Computed values

We ran PBEsol on rescaled r2SCAN geometries on a substrate-free layer, 0.23 nm thick, parallel to the (10-10) plane of ruthenium [P6<sub>3</sub>/mmc] (2 atomic layers, both faces Ru-terminated and cut 0.78 Å above the next layer) (remark: the relaxation wasn't fully converged) and found that its max. site magnetic moment is 0.80 μ_B and its signed sum of atomic magnetic moments in the 2-atom cell is 1.60 μ_B.

We ran r2SCAN+rVV10//rev-vdW-DF2 on SiH3F adsorbed on Si/Ti-terminated C54-TiSi2(131) (axes a < b < c) (remark: the same calculation in rev-vdW-DF2 missed its lab check on binding energies) and found that its harmonic-oscillator adsorption free energy at 10 Pa, 200 °C is -0.19 eV, its harmonic-oscillator adsorption free energy at 10 Pa, 300 °C is 0.06 eV and its harmonic-oscillator adsorption free energy at 10 Pa, 400 °C is 0.30 eV.

We ran harmonic transition-state theory on r2SCAN+rVV10//rev-vdW-DF2 on the loss of one Cl atom from adsorbed SiH<sub>3</sub>Cl to the Mo(110) surface, leaving SiH<sub>3</sub>* and Cl* (remark: the same calculation in rev-vdW-DF2 missed its lab check on barriers; it probably has a faster way to split; the saddle is mainly another motion than the bond's breaking) and found that its log10 of the forward rate coefficient in s⁻¹ at 200 °C is 7.6, its log10 of the forward rate coefficient in s⁻¹ at 300 °C is 8.5, its log10 of the forward rate coefficient in s⁻¹ at 400 °C is 9.0, its log10 of the reverse rate coefficient in s⁻¹ per surface site at 300 °C, for unit coverages of the reacting species is -0.4 and its log10 γ at 300 °C, γ = reaction probability per gas-surface collision is 0.0.

We ran HSE06 on r2SCAN+rVV10 geometries on a free-standing (100) film of 6 cation layers cut from monoclinic (P21/c) HfO2 (1×2 cell, bare) (remark: not checked against measurements; the k-mesh can miss a band edge) and found that its mean electron affinity χ of the two faces, referenced to the bulk conduction band minimum is 3.02 eV.

When gaseous IrCp(CO)(PMe3) (name: carbonyl(cyclopentadienyl)(trimethylphosphine)iridium) is calculated with ωB97M-V//ωB97X-D3(BJ) (remark: not checked against measurements; the ion is at best metastable), the vertical electron detachment energy of the anion is 0.76 eV.

When the gas-phase ion-pair dissociation e⁻ + WHF<sub>2</sub> → WHF⁺ + F⁻ + e⁻ is calculated with ωB97M-V//ωB97X-D3(BJ) (remark: not checked against measurements; a ground state's spin is unsure), the thermochemical reaction threshold ΔE(0 K) is 10.82 eV.

When B<sub>Si</sub>–Te<sub>Si</sub> in silicon (in its lowest form at each charge) is calculated with HSE06, the defect relaxation volume for q = 0 is -5.2 Å^3, the strain derivative of the formation energy in charge state 0 under tensile biaxial strain in the (001) plane is 40 meV/%, the minimum ∂E<sub>form</sub>/∂ε over orientations, uniaxial tension along [110] with lateral relaxation, charge state 0 is 13 meV/% and the strain derivative of the defect formation energy for uniaxial stress along [110] (tensile strain positive), charge state 0, maximum over defect orientations is 25 meV/%.

When an O vacancy (charge +1; the missing O was bonded to 3 Ga; nearest metals Ga at 1.8 Å, Ga at 1.8 Å, Ga at 2.6 Å, Ga at 3.5 Å and Ga at 3.5 Å) in amorphous Ga-Zn oxide (Ga:Zn = 2:1) is calculated with HSE06 on r2SCAN geometries (remark: not checked against measurements; a learned potential made the glass; this form is never the stable one in HSE06), the second-moment width √M<sub>2</sub> of the full In, Ga and H ESR hyperfine envelope is 98.1 mT, the square root of the second central moment of the full EPR spectrum due to In, Ga and H hyperfine interactions without the nucleus contributing most is 9.7 mT and the normalized participation ratio of the spin density (~170-atom cell) is 0.028.

When lutetium–silicon divacancy in lutetium monosilicide [Cmcm] is calculated with r²SCAN (remark: this method missed its lab check on diffusion in compounds; a lower path may exist), the activation energy for migration along [100] is 1.92 eV, the total activation enthalpy of diffusion along [100], ΔH<sub>f</sub> + ΔH<sub>m</sub>, at stoichiometry and 300 °C is 5.38 eV, the migration barrier along b is 2.02 eV and the activation energy for diffusion along b (formation + migration), stoichiometric crystal at 300 °C is 5.48 eV.

When an La atom dissolved interstitially in amorphous SiOCN with 11% H content (mean over cells' lowest sites) is calculated with r2SCAN+rVV10 on r2SCAN geometries (remark: not checked against measurements; the glass is a bond-switching model; charge or spin leaves the guest in some cells), the (+1/0) CTL above the VBM is 3.17 eV.

We ran r²SCAN on a Ga atom (neighbours O at 1.81, 1.85 and 1.92 Å; nearest metal Ga at 3.10 Å; 1.89 Å from the defect) with the most spin in its sphere at an O vacancy (charge +1; the missing O was bonded to 1 In, 1 Ga and 2 Zn; nearest metals Ga at 1.9 Å, In at 2.2 Å, Zn at 2.4 Å, Zn at 2.6 Å and Ga at 3.4 Å) in amorphous InGaZnO4 (cooled at 270 K/ps) (remark: not checked against measurements; a learned potential made the glass; this method's Ga and In couplings were 30 to 70% too small in two measured radicals; the isotropic part lacks core polarization; this form is never the stable one in HSE06) and found that its ⁶⁹Ga Fermi-contact hyperfine constant is 2061 MHz, its smallest-magnitude principal value of the ⁶⁹Ga hyperfine tensor is 1994 MHz, its principal value of A(⁶⁹Ga) with the second-largest magnitude is 1996 MHz and its principal ⁶⁹Ga HFCC (largest in magnitude) is 2193 MHz.

We ran detailed balance with unit sticking on RPBE//rev-vdW-DF2 on Al(CH<sub>3</sub>)F<sub>2</sub> adsorbed on NiAl(110) exposing both Al and Ni atoms (remark: the same calculation in rev-vdW-DF2 missed its lab check on binding energies) and found that its log10(k<sub>des</sub>/s⁻¹) at 200 °C is 7.7, its log10(k<sub>des</sub>/s⁻¹) at 300 °C is 9.3 and its log10(k<sub>des</sub>/s⁻¹) at 400 °C is 10.5.

When the gas-phase dissociative electron attachment e⁻ + ZrCl3(NHMe) → ZrCl2(NHMe) + Cl⁻ is calculated with B2GP-PLYP-D3(BJ)//ωB97X-D3(BJ) (remark: not checked against measurements), the thermochemical reaction threshold ΔE(0 K) is 1.54 eV.

When the reaction CCCH2O* → CH2CC* + O* on Cu(111) is calculated with rev-vdW-DF2, the d(C–O) at the transition state for the bond being cleaved is 2.12 Å, the ν<sub>imag</sub> of the transition state (magnitude, slab frozen) is 299 cm-1, the net adsorbate charge at the transition state from Bader analysis is -1.25 e and the ΔZPE‡ (forward) is -0.09 eV.

When a C atom (in C4H12N2Sn; bonded to 3 H and N; one of 4 alike) of the adsorbed product of the step O-H* + O-Sn(NMe2)3* → (O)2Sn(NMe2)2* + HNMe2 (earlier: Sn(NMe2)4 binds at O-H and loses NMe2 as HNMe2) on OH-terminated amorphous SiO<sub>2</sub> (4.1 OH nm⁻²) (coverage 0.69 per nm²) is calculated with r2SCAN on r2SCAN+rVV10 geometries (remark: one small patch, and a learned potential made the glass; the surface is metastable, as it has a lower form; the product may have lower forms), the Bader charge on C in the ground state is 0.38 e, the Bader charge of C with the core hole (hole charge included) is -0.77 e, the ΔN<sub>Bader</sub> of the adsorbate (core-hole state minus ground state, overestimates charge transfer) is 0.12 and the difference between the highest and lowest initial-state C 1s shifts of like atoms is 0.30 eV.

When Al(CH<sub>3</sub>CH(CH<sub>3</sub>)O)I2 on the Al-terminated γ-TiAl(110) surface is calculated with rev-vdW-DF2 (remark: some starts fell apart, so it may be short-lived), the ΔE<sub>ZPE</sub>,ads is 0.01 eV, the Bader charge on the adsorbate (net) is -1.22 e, the adsorbate-induced work function change, one adsorbate per 1.37 nm² is 0.02 eV and the harmonic ν<sub>max</sub> of the adsorbate is 3025 cm-1.